Simulation summary

At the PBE0-D3(BJ) on r2SCAN+rVV10 geometries level, the reaction Si-H + CH3OH → Si-OCH3 + H2 of one molecule with one Si-H bond in hydrogenated amorphous silicon carbide (a-SiC:H, 42 at.% H, Si40C44H60 cell) (typical Si–H bond (1.48 Å), Si coordinated by 1 H + 1 C + 2 Si, leaving H bonded to 1 Si) (remark: the glass is a bond-switching model) shows a computed Γ-point band gap of the cell before the molecule is introduced of 4.57 eV, a computed cell bandgap at the Γ point with the molecule adjacent, prior to reaction of 4.60 eV, a computed band gap E_g at Γ for the transition structure of 4.17 eV and a computed Γ–Γ gap of the periodic cell in the product configuration of 4.42 eV. According to PBE0-D3(BJ) on r2SCAN+rVV10 geometries, the reaction Si-O + HF → Si-F + H-O of one molecule with one Si-O bond in La2Si2O7 (amorphous) (one reaction site chosen for a low transition state: 1.63 Å bond, attacked Si 4-fold coordinated by O, leaving O linked to 1 Si and 2 La, making angles of 94° and 133° with the bond) (remark: a learned potential made the glass; the molecule splits at another bond first; the attacked bond doesn't fully break) has a computed Γ–Γ gap of the periodic cell in the product configuration of 6.96 eV.